Computed values

At the r²SCAN level, MgRh6Si4 [P-6m2] shows a real relative permittivity (n² − k²) at 633 nm of 3.3 and an imaginary part of the dielectric constant at a wavelength of 633 nm of 19.